bulk Ge (Fd-3m) containing Si_Ge defects at a site fraction of 1.56% (6.8×10²⁰ cm⁻³), neutral dopants in a periodic supercell, lattice constants fixed at the undoped r2SCAN values, -43m site symmetry | DFT-r2SCAN (remark: not checked against measurements) | avg. NN bond length at the Si atom: 2.420 Å | off-site displacement of the silicon atom: 0.00 Å | mean radius R_1 of the replaced atom's first coordination shell in the dopant-free host: 2.458 Å
Si-doped InP (F-43m, 7.3×10²⁰ cm⁻³, 3.7% of In sites substituted), periodically repeated neutral dopants, r2SCAN+rVV10 lattice constants of the pristine host, site symmetry -43m | DFT-r2SCAN (remark: not checked against measurements) | avg. NN bond length at the Si atom: 2.319 Å | off-site displacement of the silicon atom: 0.00 Å | mean radius R_1 of the replaced atom's first coordination shell in the dopant-free host: 2.549 Å